Simulation summary

Within HSE06 hybrid DFT, NiBa3O4 (I4/mmm) (in the unit cell of Ba3PtO4) is found to have a calculated bandgap energy of 3.5 eV. Within AM05, ZnPtHfSc (P4mm) is found to have a mean atomic volume of 18 Å^3/atom. Within r2SCANh, AlInAuAgS2Se2 (C2) is found to have a calculated bandgap energy of 1.8 eV. Within r2SCAN meta-GGA, AuRbS (Cmcm) is found to have a calculated bandgap energy of 2.3 eV. Within DFT (PBEsol), Pb2ZnBr5Cl (Cm) (remark: without LO-TO splitting) is found to have a top zone-centre optical mode of 214 1/cm. Ti3AsN2 (P63/mmc) was studied in DFT (PBEsol), where its formation energy per atom equals -1.6 eV atom⁻¹. Al2Mg3O6 (R3m) was studied in DFT (PBEsol), where its c13 equals 94.84 GPa, its c33 equals 278.5 GPa, its c44 equals 51.39 GPa, its polycrystalline Poisson's ratio ν (Hill average) equals 0.346, its speed of sound (longitudinal, polycrystalline) equals 8.496 km s⁻¹ and its transverse sound velocity v_t of the polycrystalline aggregate equals 4.119 km s⁻¹. Experimentally, unstrained SiC (3C, F-43m) has a smallest direct gap of 6.0 eV (298 K). wurtzite silicon carbide ((11-20) biaxial strain, ε = +1.6%) was studied in DFT (PBEsol), where its calculated minimum direct energy gap equals 3.841 eV. Within SCAN0, HgLiSeI (R3m) is found to have a calculated minimum direct energy gap of 1.643 eV. Within SevenNet-0 (machine-learned potential), Ir3CoSb4S4 (R3) is found to have a bulk modulus B_0 of 118 GPa. Within r2SCAN+D3(BJ)-ATM, VTa5 (P4/mmm) (-1.5% [110] uniaxial strain) is found to have a D(E) averaged from about 0.2 eV below to about 0.2 eV above E_F of 1.395 states/eV per atom, a strain energy per atom of 1.773 meV per atom and a uniaxial tensile stress (negative in compression) of -2.377 GPa. Within r2SCAN meta-GGA, In2Cu3Ni (P-3m1) (remark: without LO-TO splitting) is found to have a top zone-centre optical mode of 198 1/cm. Within TASK, In2STe2 (Cc) is found to have a calculated bandgap energy of 2.3 eV. Within DD-RSH-CAM, PbLaSbO6 (P312) ((11-20) biaxial strain, ε = +1%) is found to have a calculated bandgap energy of 5.0 eV. MgIr3 (Cmmm) was studied in HSE06 hybrid DFT, where its bulk modulus B_0 equals 278 GPa. Within DD-r2SCANH, AlNbO4 (aluminum niobate) (P2/c) is found to have a calculated minimum direct energy gap of 5.686 eV. B1 titanium carbide was studied in DFT-LDA (remark: without LO-TO splitting), where its top zone-centre optical mode equals 553 1/cm. Within DFT (PBEsol), TiTaCr4 (F-43m) (-1% biaxial strain in the (110) plane) is found to have a calculated bandgap energy of 0.0 eV. Within DFT-LDA, VMn3Ge2C2 (P3m1) is found to have a magnetic moment per atom of 0.6 Bohr magnetons per atom. Within HISS, Be2Li3NaTe2S2 (Cm) is found to have an effective mass of electrons of 0.50 mₑ. Ga2AuSc3 (P4/mmm) was studied in HSE06 hybrid DFT, where its calculated bandgap energy equals 0.0 eV. Measurements on unstrained In2S3 (β, I41/amd) find a smallest direct gap of 2.03 eV (300 K, optical). Within AM05, In2S3 (R-3c) (+1% biaxial strain in the (10-10) plane) is found to have a calculated minimum direct energy gap of 0.500 eV. CoRhYP2 (I-4m2) was studied in PBEsol+SOC (remark: not the ground state), where its calculated bandgap energy equals 0.0 eV. Within HSE06 hybrid DFT, TaMo2TiSi4 (Pmm2) (-3% [010] uniaxial strain) is found to have a calculated bandgap energy of 0.0 eV. Within r2SCAN meta-GGA, CuLiFrPo2 (I-4m2) is found to have a lattice parameter a of 4.401 Å, a c-axis length of 17.00 Å, a volumetric mass density of 7.176 g cm⁻³, a mean distance to the closest neighbouring atom of 3.014 Å and an avg. distance from Cu to its 4 NNs of 2.754 Å. Within r2SCAN meta-GGA, CdBa2H6 (Fm-3m) is found to have a lowest ω_opt(Γ) (< 0 if imaginary) of 92.23 1/cm, an average high-frequency dielectric constant of 5.014, a long-wavelength index of refraction (isotropic average) of 2.239 and a Δn (n_e − n_o) of 0.000. Mo8CrW (P-1) was studied in r2SCAN meta-GGA, where its lowest ω_opt(Γ) (< 0 if imaginary) equals 137.9 1/cm. PtGe2 (platinum digermanide) (Fm-3m) (in the unit cell of PtSn2) was studied in HSE06 hybrid DFT, where its D(E) averaged from about 0.2 eV below to about 0.2 eV above E_F equals 0.404 states/eV per atom. Within DFT-LDA, HfFe5 (F-43m) (at 5 GPa) is found to have a magnetic moment per atom of 1.4 Bohr magnetons per atom. Within PET-OMAD-S+D3(BJ) (machine-learned potential), RbBaSrTlI6 (R3) (remark: doubtful: it relaxed to a cell whose proportions differ from the given one's by over 8%) is found to have a formation energy per atom of -1.7 eV atom⁻¹. Experimentally, unstrained CdS (zincblende, F-43m) has a band gap of 2.53 eV (300 K, direct). Within DFT-LDA, cubic cadmium sulfide (F-43m) (+3% equibiaxial strain in (111), other strain components zero) is found to have a calculated minimum direct energy gap of 0.569 eV. Within DFT (PBEsol), Sn3S2Te (P-3m1) is found to have a formation energy per atom of -0.4 eV atom⁻¹.